{"formula": "MoPb₃O₈", "sg": "Immm", "xc": "GGA-PBEsol", "remark": "doubtful: the cell and its end members may not have kept one structure", "excess enthalpy over a mechanical mixture of P42/mnm PbO₂ and P42/mnm MoO₂ [meV atom⁻¹]": -114.8}
{"formula": "MoPbO₄", "sg": "I4₁md", "xc": "r²SCAN", "remark": "doubtful: the cell and its end members may not have kept one structure", "excess enthalpy over a mechanical mixture of P42/mnm PbO₂ and P42/mnm MoO₂ [meV atom⁻¹]": -180.6}